Relaxed structures from a DFT study of these cases:
- H2 adsorbed on wurtzite CoO(0001) with 5.7 bridging OH per nm² (a model of cobalt's native oxide), carrying the product of Ru(tmm)(CO)3 → C7H5O3Ru* + H* (by C-H scission, and then H2O leaves to the gas, taking the surface's OH with it)
- the reaction Ru(CO)3(C4H5)* + H2 → Ru(CO)2(C4H5)(H2)* + CO on wurtzite CoO(0001) with 5.7 bridging OH per nm² (a model of cobalt's native oxide), carrying the product of Ru(tmm)(CO)3 → C7H5O3Ru* + H* (by C-H scission, and then H2O leaves to the gas, taking the surface's OH with it)

They can include metastable forms and reference structures, such as a clean host or a free molecule. Learned potentials proposed many of the starting structures, and made any amorphous part.

A slab (C7Co48H22O58Ru), relaxed in r2SCAN+rVV10 with the first 40 atoms held:
136
Lattice="12.7368 0 0 -6.3684 11.0304 0 0 0 30" pbc="T T F"
H 1.754 0.906 6.001
H 8.122 0.905 6.001
H 0.161 3.662 6
H 6.529 3.664 6.001
H -1.429 6.42 6.001
H 4.937 6.42 6.001
H -3.023 9.176 6.001
H 3.343 9.178 6.001
O 1.616 0.842 6.953
O 7.983 0.842 6.953
O 4.662 0.851 7.036
O 11.029 0.853 7.035
O 0.023 3.598 6.952
O 3.07 3.609 7.035
O 6.391 3.6 6.953
O 9.437 3.61 7.036
O -1.568 6.356 6.953
O 1.477 6.366 7.036
O 4.799 6.357 6.953
O 7.845 6.368 7.035
O -3.161 9.113 6.953
O -0.115 9.124 7.035
O 3.206 9.114 6.953
O 6.253 9.126 7.036
Co -0.131 1.685 7.573
Co 6.238 1.686 7.574
Co -1.722 4.443 7.574
Co 4.645 4.444 7.574
Co -3.314 7.199 7.574
Co 3.053 7.201 7.574
Co -4.906 9.958 7.574
Co 1.46 9.959 7.574
Co 3.228 1.888 7.74
Co 9.595 1.89 7.74
Co 1.635 4.645 7.739
Co 8.002 4.647 7.74
Co 0.044 7.403 7.741
Co 6.411 7.405 7.74
Co -1.55 10.16 7.74
Co 4.818 10.162 7.739
O 6.343 1.775 9.533
O -0.087 1.913 9.507
O 4.779 4.514 9.521
O -1.681 4.659 9.511
O 3.157 7.294 9.506
O -3.264 7.412 9.508
O 1.563 10.099 9.527
O -4.855 10.18 9.506
O 3.243 1.791 9.699
O 9.523 1.909 9.706
O 1.652 4.555 9.701
O 7.918 4.656 9.708
O 0.063 7.317 9.703
O 6.352 7.431 9.69
O -1.533 10.067 9.698
O 4.761 10.198 9.693
Co 1.512 0.998 10.128
Co -0.076 3.756 10.143
Co 4.763 6.374 10.101
Co -1.661 6.505 10.135
Co 3.164 9.149 10.093
Co -3.258 9.26 10.124
Co 7.935 0.895 10.215
Co 6.353 3.597 10.222
Co 4.817 0.868 10.403
Co 11.125 1.02 10.381
Co 3.238 3.629 10.389
Co 9.526 3.762 10.381
Co 1.644 6.39 10.397
Co 7.941 6.515 10.362
Co 0.052 9.154 10.389
Co 6.352 9.283 10.358
O 1.424 1.089 12.039
O 4.838 6.195 12
O -1.751 6.619 12.047
O 3.247 8.932 11.991
O -3.338 9.369 12.035
O 6.475 3.366 12.149
O -0.169 3.854 12.057
O 8.051 0.773 12.155
O 6.316 9.33 12.345
O 4.883 0.774 12.4
O 11.103 1.063 12.366
O 3.301 3.542 12.373
O 9.482 3.848 12.36
O 1.705 6.3 12.392
O 7.902 6.621 12.351
O 0.137 9.075 12.383
Co -0.041 2.076 12.848
Co 4.961 4.461 12.827
Co 7.781 4.728 12.839
Co -1.646 4.838 12.847
Co 3.372 7.198 12.835
Co 6.173 7.426 12.835
Co -3.225 7.598 12.839
Co 1.817 9.975 12.812
Co 4.608 10.164 12.79
Co -4.827 10.334 12.82
Co 3.136 1.637 12.908
Co 1.579 4.399 12.872
Co -0.017 7.17 12.881
Co -1.608 9.909 12.872
Co 6.539 1.63 12.976
Co 9.445 1.936 12.988
O 2.48 0.299 14.238
O 0.951 3.105 14.233
O 6.312 4.928 14.204
O -0.661 5.872 14.234
O 4.753 7.521 14.233
O -2.259 8.629 14.235
O 3.235 10.24 14.21
H 8.034 3.287 14.492
H 9.516 0.065 14.647
C 8.563 2.351 14.728
H 6.121 5.725 14.716
H -0.089 5.389 14.839
H -1.675 8.154 14.837
H 4.609 8.298 14.785
H -3.317 10.819 14.823
H 1.524 2.637 14.85
O 4.329 2.533 15.003
C 5.323 1.994 15.251
O 0.451 9.232 15.508
C 0.481 10.38 15.531
Ru 6.886 1.217 16.013
C 8.647 2.343 16.163
H 7.249 4 16.335
H 9.62 0.398 16.425
C 7.659 3.136 16.843
C 8.969 1.141 16.865
C 6.046 0.824 17.669
H 8.971 1.165 17.948
H 7.661 3.161 17.928
O 5.543 0.636 18.679
H -2.687 10.688 24.176
H -2.038 10.388 24.371

A slab (C7Co48H22O58Ru), relaxed in r2SCAN+rVV10 with the first 40 atoms held:
136
Lattice="12.7368 0 0 -6.3684 11.0304 0 0 0 30" pbc="T T F"
H 1.754 0.906 6.001
H 8.122 0.905 6.001
H 0.161 3.662 6
H 6.529 3.664 6.001
H -1.429 6.42 6.001
H 4.937 6.42 6.001
H -3.023 9.176 6.001
H 3.343 9.178 6.001
O 1.616 0.842 6.953
O 7.983 0.842 6.953
O 4.662 0.851 7.036
O 11.029 0.853 7.035
O 0.023 3.598 6.952
O 3.07 3.609 7.035
O 6.391 3.6 6.953
O 9.437 3.61 7.036
O -1.568 6.356 6.953
O 1.477 6.366 7.036
O 4.799 6.357 6.953
O 7.845 6.368 7.035
O -3.161 9.113 6.953
O -0.115 9.124 7.035
O 3.206 9.114 6.953
O 6.253 9.126 7.036
Co -0.131 1.685 7.573
Co 6.238 1.686 7.574
Co -1.722 4.443 7.574
Co 4.645 4.444 7.574
Co -3.314 7.199 7.574
Co 3.053 7.201 7.574
Co -4.906 9.958 7.574
Co 1.46 9.959 7.574
Co 3.228 1.888 7.74
Co 9.595 1.89 7.74
Co 1.635 4.645 7.739
Co 8.002 4.647 7.74
Co 0.044 7.403 7.741
Co 6.411 7.405 7.74
Co -1.55 10.16 7.74
Co 4.818 10.162 7.739
O 6.375 1.745 9.538
O -0.083 1.911 9.507
O 4.751 4.52 9.517
O -1.663 4.667 9.502
O 3.158 7.297 9.509
O -3.285 7.395 9.515
O 1.56 10.124 9.542
O -4.874 10.168 9.514
O 3.224 1.791 9.694
O 9.543 1.9 9.704
O 1.646 4.553 9.704
O 7.896 4.675 9.687
O 0.067 7.326 9.701
O 6.342 7.428 9.699
O -1.555 10.033 9.692
O 4.762 10.177 9.691
Co 1.501 0.983 10.143
Co 4.757 6.374 10.126
Co -1.662 6.512 10.123
Co -3.284 9.241 10.138
Co 3.155 9.153 10.102
Co 6.34 3.602 10.151
Co -0.077 3.748 10.157
Co 4.806 0.847 10.342
Co 7.978 0.9 10.288
Co 9.515 3.77 10.309
Co 11.141 0.995 10.379
Co 3.226 3.625 10.395
Co 1.644 6.39 10.393
Co 7.92 6.513 10.396
Co 0.051 9.161 10.388
Co 6.34 9.271 10.397
O 4.828 6.161 12.025
O -1.739 6.626 12.032
O 3.214 8.943 11.999
O 1.412 1.074 12.055
O 6.437 3.375 12.065
O -0.182 3.832 12.071
O -3.38 9.339 12.053
O 4.825 0.73 12.334
O 8.199 0.867 12.265
O 9.441 3.931 12.252
O 11.148 0.992 12.352
O 3.292 3.52 12.388
O 1.693 6.289 12.386
O 7.873 6.586 12.393
O 0.135 9.096 12.389
O 6.291 9.313 12.393
Co 6.504 1.606 12.706
Co -1.656 4.844 12.838
Co 3.359 7.197 12.828
Co -3.238 7.56 12.834
Co 1.802 10.01 12.843
Co 3.133 1.627 12.888
Co -0.048 2.052 12.889
Co 1.561 4.389 12.874
Co 4.952 4.425 12.851
Co 7.759 4.673 12.863
Co -0.017 7.176 12.873
Co 6.154 7.402 12.881
Co -1.636 9.875 12.859
Co 4.569 10.143 12.861
Co -4.847 10.329 12.852
Co 9.63 2.094 13.014
O 2.507 0.328 14.247
O 0.953 3.102 14.249
O 6.328 4.725 14.228
O -0.675 5.887 14.238
O 4.718 7.474 14.245
O -2.246 8.585 14.231
O 3.161 10.062 14.281
O 6.713 0.971 14.836
C 9.948 2.939 14.811
H 9.703 4.011 14.836
H -0.11 5.387 14.838
H -1.661 8.088 14.815
H 4.551 8.238 14.81
H -3.278 10.868 14.837
H 1.53 2.628 14.858
H 6.204 5.448 14.853
H 3.078 10.712 14.988
H 10.997 0.52 15.383
H -3.921 6.857 15.451
C 7.566 1.268 15.577
H 8.435 6.34 15.834
C 10.762 2.591 15.942
C 10.904 1.197 16.223
Ru 8.86 2.102 16.659
C 7.685 3.564 17.016
H -2.328 4.453 17.001
H 11.424 0.896 17.125
C 10.628 3.398 17.119
O 7.03 4.463 17.283
H -1.561 3.121 18.014
C 8.646 1.215 18.349
O 8.539 0.663 19.345

A slab (C7Co48H20O58Ru), relaxed in r2SCAN+rVV10 with the first 40 atoms held:
134
Lattice="12.7368 0 0 -6.3684 11.0304 0 0 0 30" pbc="T T F"
H 1.754 0.906 6.001
H 8.122 0.905 6.001
H 0.161 3.662 6
H 6.529 3.664 6.001
H -1.429 6.42 6.001
H 4.937 6.42 6.001
H -3.023 9.176 6.001
H 3.343 9.178 6.001
O 1.616 0.842 6.953
O 7.983 0.842 6.953
O 4.662 0.851 7.036
O 11.029 0.853 7.035
O 0.023 3.598 6.952
O 3.07 3.609 7.035
O 6.391 3.6 6.953
O 9.437 3.61 7.036
O -1.568 6.356 6.953
O 1.477 6.366 7.036
O 4.799 6.357 6.953
O 7.845 6.368 7.035
O -3.161 9.113 6.953
O -0.115 9.124 7.035
O 3.206 9.114 6.953
O 6.253 9.126 7.036
Co -0.131 1.685 7.573
Co 6.238 1.686 7.574
Co -1.722 4.443 7.574
Co 4.645 4.444 7.574
Co -3.314 7.199 7.574
Co 3.053 7.201 7.574
Co -4.906 9.958 7.574
Co 1.46 9.959 7.574
Co 3.228 1.888 7.74
Co 9.595 1.89 7.74
Co 1.635 4.645 7.739
Co 8.002 4.647 7.74
Co 0.044 7.403 7.741
Co 6.411 7.405 7.74
Co -1.55 10.16 7.74
Co 4.818 10.162 7.739
O 6.356 1.768 9.527
O -0.099 1.895 9.518
O 4.762 4.52 9.514
O -1.68 4.649 9.514
O 3.158 7.302 9.503
O -3.262 7.406 9.51
O 1.559 10.104 9.53
O -4.848 10.181 9.509
O 3.226 1.795 9.695
O 9.532 1.9 9.71
O 1.65 4.554 9.701
O 7.94 4.666 9.702
O 0.064 7.319 9.704
O 6.363 7.432 9.691
O -1.531 10.046 9.694
O 4.77 10.207 9.699
Co -0.073 3.743 10.14
Co 4.767 6.382 10.093
Co -1.659 6.498 10.134
Co 3.168 9.16 10.086
Co -3.26 9.251 10.134
Co 7.95 0.891 10.22
Co 1.504 0.993 10.154
Co 6.357 3.616 10.154
Co 4.805 0.858 10.351
Co 11.121 1.017 10.427
Co 3.233 3.628 10.399
Co 9.529 3.749 10.385
Co 1.648 6.392 10.394
Co 7.946 6.517 10.381
Co 0.057 9.151 10.403
Co 6.359 9.282 10.365
O 4.85 6.189 11.985
O -1.737 6.602 12.048
O 3.235 8.951 11.977
O -3.33 9.353 12.046
O 1.424 1.091 12.066
O 6.482 3.393 12.062
O -0.157 3.831 12.055
O 8.083 0.785 12.175
O 4.865 0.757 12.329
O 11.055 1.072 12.432
O 3.318 3.538 12.383
O 9.488 3.815 12.361
O 1.712 6.299 12.385
O 7.923 6.6 12.37
O 0.157 9.083 12.402
O 6.331 9.322 12.352
Co 6.508 1.657 12.817
Co 4.972 4.466 12.829
Co -1.629 4.819 12.838
Co 3.384 7.208 12.813
Co 6.188 7.406 12.85
Co 4.622 10.157 12.798
Co -4.81 10.331 12.834
Co -0.051 2.065 12.883
Co 1.592 4.394 12.865
Co 7.8 4.694 12.861
Co -0.008 7.169 12.888
Co -3.203 7.582 12.853
Co -1.598 9.905 12.871
Co 1.829 9.981 12.883
Co 3.152 1.644 12.956
Co 9.406 1.955 13.11
O 2.502 0.299 14.249
O 0.971 3.11 14.233
O 6.341 4.881 14.177
O -0.632 5.848 14.226
O 4.757 7.486 14.218
O -2.217 8.621 14.231
O 3.296 10.032 14.237
C 5.869 1.97 14.685
H 9.061 3.864 14.76
H -0.033 5.361 14.804
H 6.191 5.624 14.773
H 4.583 8.268 14.756
O 4.76 2.287 14.913
H 1.517 2.664 14.889
H -1.642 8.186 14.87
H 3.223 10.709 14.919
H -3.297 10.853 14.864
C 9.11 2.788 14.973
Ru 7.65 1.372 15.338
C 0.678 10.572 15.622
C 10.019 2.416 16.039
O 0.383 9.51 15.953
H -1.423 4.082 16.099
H 10.064 0.234 16.388
C -1.699 3.131 16.543
C 9.463 1.128 16.573
C 7.005 2.055 16.946
H -1.126 2.781 17.394
H 9.29 1.163 17.649
O 6.618 2.492 17.931

A slab (C6Co48H22O57Ru), relaxed in r2SCAN+rVV10 with the first 40 atoms held:
134
Lattice="12.7368 0 0 -6.3684 11.0304 0 0 0 30" pbc="T T F"
H 1.754 0.906 6.001
H 8.122 0.905 6.001
H 0.161 3.662 6
H 6.529 3.664 6.001
H -1.429 6.42 6.001
H 4.937 6.42 6.001
H -3.023 9.176 6.001
H 3.343 9.178 6.001
O 1.616 0.842 6.953
O 7.983 0.842 6.953
O 4.662 0.851 7.036
O 11.029 0.853 7.035
O 0.023 3.598 6.952
O 3.07 3.609 7.035
O 6.391 3.6 6.953
O 9.437 3.61 7.036
O -1.568 6.356 6.953
O 1.477 6.366 7.036
O 4.799 6.357 6.953
O 7.845 6.368 7.035
O -3.161 9.113 6.953
O -0.115 9.124 7.035
O 3.206 9.114 6.953
O 6.253 9.126 7.036
Co -0.131 1.685 7.573
Co 6.238 1.686 7.574
Co -1.722 4.443 7.574
Co 4.645 4.444 7.574
Co -3.314 7.199 7.574
Co 3.053 7.201 7.574
Co -4.906 9.958 7.574
Co 1.46 9.959 7.574
Co 3.228 1.888 7.74
Co 9.595 1.89 7.74
Co 1.635 4.645 7.739
Co 8.002 4.647 7.74
Co 0.044 7.403 7.741
Co 6.411 7.405 7.74
Co -1.55 10.16 7.74
Co 4.818 10.162 7.739
O 6.362 1.762 9.516
O -0.102 1.896 9.513
O 4.753 4.527 9.516
O -1.667 4.666 9.505
O 3.168 7.296 9.515
O -3.277 7.41 9.516
O 1.561 10.085 9.536
O -4.85 10.163 9.516
O 3.199 1.803 9.687
O 9.525 1.896 9.706
O 1.646 4.561 9.701
O 7.941 4.682 9.693
O 0.071 7.323 9.704
O 6.352 7.424 9.703
O -1.533 10.033 9.689
O 4.767 10.186 9.702
Co 1.491 0.978 10.149
Co 6.361 3.616 10.103
Co -0.074 3.743 10.132
Co 4.764 6.376 10.14
Co -1.66 6.516 10.123
Co 3.164 9.15 10.126
Co 7.947 0.871 10.231
Co -3.254 9.252 10.168
Co 4.79 0.855 10.31
Co 9.535 3.758 10.348
Co 11.117 1.002 10.401
Co 3.224 3.632 10.39
Co 1.648 6.396 10.401
Co 7.94 6.522 10.401
Co 0.05 9.152 10.426
Co 6.357 9.273 10.385
O 6.511 3.427 12.012
O -0.157 3.831 12.047
O 4.878 6.137 12.042
O -1.73 6.632 12.035
O 3.248 8.934 12.025
O 1.391 1.064 12.063
O -3.303 9.367 12.079
O 8.052 0.76 12.181
O 4.802 0.797 12.259
O 9.518 3.851 12.312
O 11.068 1.046 12.395
O 3.296 3.541 12.386
O 1.717 6.297 12.398
O 7.908 6.572 12.408
O 0.143 9.085 12.42
O 6.334 9.317 12.383
Co 6.449 1.669 12.731
Co 4.998 4.373 12.804
Co 7.835 4.651 12.845
Co -1.616 4.851 12.806
Co 3.401 7.181 12.833
Co 4.618 10.154 12.84
Co 3.131 1.645 12.872
Co -0.068 2.059 12.865
Co 1.567 4.398 12.881
Co -0.007 7.186 12.892
Co 6.192 7.409 12.866
Co -3.21 7.585 12.855
Co 1.814 9.963 12.909
Co -4.795 10.323 12.861
Co 9.404 1.953 12.961
Co -1.589 9.952 13.02
O 2.531 0.362 14.248
O 0.927 3.101 14.247
O -0.647 5.859 14.225
O 4.773 7.447 14.25
O 6.386 4.59 14.278
O -2.265 8.571 14.279
O 3.263 10.15 14.271
C 6.409 1.132 14.532
O 6.005 0.002 14.71
H 10.027 3.413 14.731
H 1.506 2.613 14.844
C 9.324 2.566 14.825
H -0.075 5.362 14.821
H 4.625 8.213 14.817
H 6.219 5.322 14.884
H -1.71 8.1 14.91
H 3.28 10.844 14.94
H -3.263 10.966 14.893
Ru 7.156 2.65 15.46
C 9.572 1.811 16.037
H 8.069 0.213 16.121
H 8.148 4.168 16.168
H -1.149 2.411 16.362
C 8.289 1.21 16.503
C 5.655 2.512 16.559
C 10.733 1.863 16.746
H 7.728 3.895 16.784
O 4.766 2.357 17.275
H 8.182 1.198 17.589
H 10.838 1.357 17.699
